compound	case	theory	remark	result
α-cristobalite SiO2(101) surface with 4.9 single silanol groups/nm²	reaction Ta-O-H* + TiCl4 → Ta-O-TiCl3* + HCl (next cycle's ligand exchange; following O-H* + TaCl5 → O-TaCl4* + HCl and then O-TaCl4* + H2O → O-TaCl3(OH)* + HCl and then O-TaCl3(OH)* + H2O → O-TaCl2(OH)2* + HCl and then O-TaCl2(OH)2* + H2O → O-TaCl(OH)3* + HCl and then O-TaCl(OH)3* + H2O → O-Ta(OH)4* + HCl; the grafted Ta is bonded to one O and one OH of the surface), 1.63 nm² cell	rev-vdW-DF2//r²SCAN+rVV10	not checked against measurements	adsorption energy E_ads of the reactant (negative = exothermic) -1.17 eV; energy of reaction ΔEr (reactants and products both separated) -0.59 eV; ΔE (separated reactants → adsorbed products, before desorption) -0.59 eV; ΔE_des (gaseous product) 0.00 eV
clean Ge(001)-2×1	reaction SbH3(g) → SbH2* + H* (dissociative adsorption) at the two atoms of one dimer (bare Ge and bare Ge), 2.56 nm² cell	r²SCAN+rVV10	not checked against measurements	E_ads before reaction (negative = bound) -0.82 eV; energy change on going from the separated reactants to the product -1.97 eV
silicon (001)-2x1 passivated with chlorine except at the sites involved	reaction B(CH3)3(g) → B(CH3)2* + CH3* (dissociative adsorption) at the two atoms of one dimer (bare Si and bare Si), 2.36 nm² cell	HSE06-D3(BJ)//r²SCAN+rVV10 with a ωB97M-V cluster correction	not checked against measurements	adsorption energy E_ads of the reactant (negative = exothermic) -0.46 eV; relative energy of the product (non-interacting reactants taken as zero) -2.30 eV